DFT results

orthorhombic Ti4CN3 [Cmmm] | mBEEF | density of states within about 0.4 eV of the Fermi energy 0.356 states/eV per atom
tetragonal Ga6AlSn [P4/mmm], point defect Ga_Sn^{0}, supercell size: 32 atoms | GGA-PBEsol | density of states within about 0.4 eV of the Fermi energy 0.481 states/eV per atom
Mg4RuRhIrAu [P2/m] | HSE06 hybrid DFT | density of states within about 0.4 eV of the Fermi energy 0.360 states/eV per atom
orthorhombic Mo2C [Pnnm], point defect v_C^{0}, supercell size: 24 atoms | GGA-PBEsol (remark: doubtful: the average over energy may be far from the value at the Fermi level itself, and can even change the other way) | density of states within about 0.4 eV of the Fermi energy 0.586 states/eV per atom